Simulation summary

| formula | symmetry | case | theory | result |
|---|---|---|---|---|
| AlAs | #216 | lattice As atom given an initial recoil energy, PKA bonded to 4 Al, 144-atom supercell, T = 0 K, recoil about 3° off [110] and 33° from the direction to a bonded neighbor, impact parameter 0.2 Å with the As atom 4.0 Å ahead | r2SCAN molecular dynamics | maximum displacement of the primary knock-on atom after a recoil of 20.6 eV 3.56 angstrom; maximum displacement of the primary knock-on atom after a recoil of 24.8 eV 4.74 angstrom; maximum displacement of the primary knock-on atom after a recoil of 29.7 eV 5.15 angstrom; maximum displacement of the primary knock-on atom after a recoil of 32.6 eV 5.15 angstrom; maximum displacement of the primary knock-on atom after a recoil of 35.7 eV 5.31 angstrom |
| AlF3 | - | lattice F atom given an initial recoil energy, α-AlF3, CN = 2 (Al), 176 atoms, 0 K, knock-on ~3° from [11-20], 39° from the closest bond, miss distance 0.2 Å to the F atom 4.8 Å in front | r2SCAN molecular dynamics | maximum displacement of the primary knock-on atom after a recoil of 11.9 eV 1.66 angstrom; maximum displacement of the primary knock-on atom after a recoil of 14.3 eV 1.99 angstrom; maximum displacement of the primary knock-on atom after a recoil of 17.2 eV 2.41 angstrom; maximum displacement of the primary knock-on atom after a recoil of 20.6 eV 2.85 angstrom; maximum displacement of the primary knock-on atom after a recoil of 22.6 eV 3.67 angstrom; maximum displacement of the primary knock-on atom after a recoil of 24.8 eV 3.64 angstrom |